r2SCAN+SOC run on (1 0 1)-oriented Fe8N surface in I4/mmm, thickness t = 4.1 Å (remark: doubtful: it includes the strain energy of another functional's geometry) finished: surface energy = 2.56 J/m²
MACE-MPA-0 (machine-learned potential) run on HfPdSi in P21/m, (010) surface, 3.9 Å film finished: surface energy = 2.00 J/m²
HSE06 run on (1 0 0)-oriented Ir3Pt surface in I4/mmm, thickness t = 5.8 Å (remark: doubtful: it includes the strain energy of another functional's geometry) finished: surface energy = 2.95 J/m²
TM run on (1 1 0)-oriented thallium monochloride surface in Fm-3m, thickness t = 11.2 Å finished: surface energy = 0.24 J/m²
LDA run on (1 1 0)-oriented Sn3AsTe2 surface in I4/mmm, thickness t = 12.1 Å finished: surface energy = 0.29 J/m²
PBEsol run on (0 1 0)-oriented CdSnZnO3 surface in P2_1/m, thickness t = 8.8 Å finished: surface energy = 0.58 J/m²
MACE-MPA-0 (machine-learned potential) run on (0 1 0)-oriented Ba2AlSiP surface in P2_1/m, thickness t = 17.3 Å finished: surface energy = 0.64 J/m²
EAM (force field) run on (0 0 1)-oriented Au3Cu surface in Pmmn, thickness t = 9.8 Å finished: surface energy = 1.14 J/m²
LDA run on WPtCu in P4/nmm, (100) surface, 6.9 Å film (remark: doubtful: it includes the strain energy of another functional's geometry) finished: surface energy = 2.93 J/m²
PBEsol run on (1 0 0)-oriented Mo2RuNi surface in I4/mmm, thickness t = 5.7 Å finished: surface energy = 3.23 J/m²
MS-PBEl run on (1 1 0)-oriented VMn2Co surface in Fm-3m, thickness t = 6.0 Å (remark: doubtful: it includes the strain energy of another functional's geometry) finished: surface energy = 2.24 J/m²
r2SCAN+D3(BJ)-ATM+SOC run on (1 1 0)-oriented Mg2HfZn3 surface in P4/mmm, thickness t = 8.9 Å (remark: doubtful: it includes the strain energy of another functional's geometry) finished: surface energy = 1.32 J/m²